| crystal | symmetry | system | method | remark | result |
|---|---|---|---|---|---|
| a-In$_{2}$O$_{3}$ | - | In atom (bonded to 6 O; to 5 O without the defect; 2.58 Å from the defect) at interstitial H (charge +1; as a hydroxyl; nearest metals In at 2.5 Å, In at 2.6 Å, In at 2.7 Å, In at 2.7 Å and In at 2.7 Å) | r²SCAN | not checked against measurements; a learned potential made the glass; without the cell's charged background, about 0.2 eV higher per unit of positive charge; with the core hole its sign may differ | initial-state chemical shift of the In 1s binding energy from its mean in the defect-free film -0.10 eV; initial-state In 1s core-level shift (CLS) from the same atom's binding energy in the pristine structure -0.21 eV |
| gas-phase dissociative electron attachment e⁻ + SbH2Me → SbHMe + H⁻ | - | - | PBE0-D3(BJ)//ωB97X-D3(BJ) | not checked against measurements | thermodynamic threshold (T = 0 K) 2.13 eV |
| a-InGaZnO$_{4}$ | - | Zn atom (bonded to 3 O at 1.87 to 1.91 Å), quenched, defect-free, sample ID 4 | HSE06 on r²SCAN geometries | such values missed their lab check; a learned potential made the glass | nuclear quadrupole coupling constant C_Q of ⁶⁷Zn 54.0 MHz |
| Ru2Al3 | I4/mmm | randomly placed interstitial O atoms, 6.0 per 100 lattice sites | r²SCAN on PBEsol geometries | a cell changed shape, which a film might not allow | rough proportion of the projected density of states (PDOS) at the Fermi energy due to aluminum 6 %; rough proportion of the projected density of states (PDOS) at the Fermi energy due to ruthenium 92 %; rough proportion of the projected density of states (PDOS) at the Fermi energy due to oxygen 2 % |
| Hf(NMe2)4 adsorbed on Si0.5Ge0.5(100), with OH on each dimer's Si and H on its Ge, on alternate sides of the row | - | molecularly adsorbed at 0.82 per nm² | r²SCAN+rVV10 | one random arrangement of the alloy; at best metastable, as a reacted form is lower in r2SCAN+rVV10 | surface preparation energy (distortion to the adsorption geometry) 2.19 eV; E$_{def}$(adsorbate) 1.22 eV; E$_{int}$ between the deformed adsorbate and surface -4.59 eV; adsorption energy contribution from nonlocal vdW correlation -0.78 eV |
| electron-impact ion-pair formation from gas-phase WHCl$_{5}$ giving WCl$_{5}$⁺ and H⁻ | - | - | ωB97M-V//ωB97X-D3(BJ) | not checked against measurements | thermodynamic threshold (T = 0 K) 9.29 eV |
| substrate-free HfO$_{2}$ film 3 cation layers thick, cut parallel to the (111) plane of the monoclinic P21/c crystal | - | surface oxygen replaced by fluorine (2 F per O), 4 O exchanged per side per 49 Å² | r²SCAN+rVV10 | not checked against measurements | average Bader charge per cation in cation layer 1 from each surface, both sides averaged 2.74 e; average Bader charge per cation in cation layer 2 from each surface, both sides averaged 2.65 e |
| asymmetric Σ9 (5 5 11)/(1 1 13) grain boundary in FCC Al with tilt axis [1-10] | - | - | PBEsol + Landauer transport | the same calculation in r2SCAN missed its lab check; may depend on the cell's size | AR 0.285 fΩ m²; mean reflection coefficient for electrons arriving from the (5 5 11) grain 29.4 %; mean reflection coefficient for electrons arriving from the (1 1 13) grain 30.9 %; G/A (Landauer) 1.059 ×10¹⁵ S/m² |